Computed values

HgSbS3 (P-1)
functional: PBE+D3(BJ)
volume: 25.6 Å³ per atom

Cd4H5F3 (P-43m)
functional: PBE+D3
electron effective mass: 0.32 electron masses

PbGe (F-43m), neutral Pb vacancy, 32-atom cell
functional: vdW-DF-cx
remark: doubtful
density of states within about 0.4 eV of the Fermi level: 0.427 states/eV per atom

Ba2AlAs, (010)-oriented film, film thickness ~8 Å, plane indexed on the ordered lattice
functional: LDA
work function: 1.96 eV